[rev-vdW-DF2] the reaction CH2C* → CHC* + H* on Ir(100) (remark: this method missed its lab check): activation barrier relative to the adsorbed reactant = 0.41 eV
[RPBE//rev-vdW-DF2] CH3OH(a) → CH3O(a) + H(a) on the Rh(111) surface with a preadsorbed oxygen density of 11.9 atoms/nm², 1.01 nm² surface supercell: activation barrier relative to the adsorbed reactant = 1.61 eV, reverse activation energy relative to the separately adsorbed products = 0.32 eV, apparent activation energy relative to the gas-phase reactant = 1.50 eV, transition-state energy relative to that on the clean surface, both referenced to the gas phase = 0.59 eV
[optB88-vdW//rev-vdW-DF2] elementary step HCHO(ads) → CH2(ads) + O(ads) on Mo(110) at a toluene precoverage of 1.1 nm⁻², 1.75 nm² surface supercell (remark: the same calculation in rev-vdW-DF2 missed its lab check on clean surfaces' barriers): activation barrier relative to the adsorbed reactant = 0.38 eV, reverse activation energy relative to the separately adsorbed products = 1.93 eV
[RPBE//rev-vdW-DF2] *RuF5 → *RuF4 + *F on CO*-precovered Ru(0001), 7.9 CO* nm⁻², 1.02 nm² surface supercell: activation barrier relative to the adsorbed reactant = 0.16 eV, apparent activation energy relative to the gas-phase reactant = -0.56 eV, transition-state energy relative to that on the clean surface, both referenced to the gas phase = 2.00 eV
[optB88-vdW//rev-vdW-DF2] decomposition of Ni(CH2CHCH2)2* to Ni(CH2CHCH2)(CH2CHCH)* + H* over Ni/Si-terminated NiSi(111) in the presence of preadsorbed atomic chlorine (5.2 atoms/nm²), 1.16 nm² surface supercell (remark: the same calculation in rev-vdW-DF2 missed its lab check on clean surfaces' barriers; the layer rearranges into a higher form than its reference, and a lower one may exist; the barrier may be too high, as the path starts above the reactants' lowest state; the search may have missed a lower arrangement of the layer): activation barrier relative to the adsorbed reactant = 1.27 eV
[optB88-vdW//rev-vdW-DF2] reaction Hhfac* → hfac* + H* on Al/Cu-terminated θ-CuAl2(101), Hhfac: hexafluoroacetylacetone (enol), hfac: hexafluoroacetylacetonate (remark: the same calculation in rev-vdW-DF2 missed its lab check; the surface itself rearranges): activation barrier relative to the adsorbed reactant = 0.70 eV, apparent activation energy relative to the gas-phase reactant = -1.35 eV